Ir(111)-(2×2) with 0.25 ML of O in fcc sites, surface Ir atom (bonded to 9 Ir, and to N of the adsorbate; 1.1 Å below the adsorbate-free surface's top heavy atom) beside intact adsorbed SiH3(NMe2), 0.98 nm⁻² coverage | r²SCAN ΔSCF on r²SCAN+rVV10 geometries (remark: its lab check passed, but had no case like this; at best metastable, as a reacted form is lower) | BE(Ir 4f7/2) relative to the Fermi edge with single-line experimental calibration: 60.39 eV | Ir 4f7/2 CLS relative to the substrate component: -0.41 eV | Ir 4f7/2 core-level shift excluding final-state screening, relative to the same line of the substrate: -0.50 eV | screening component of the substrate-referenced iridium 4f7/2 binding-energy shift: 0.09 eV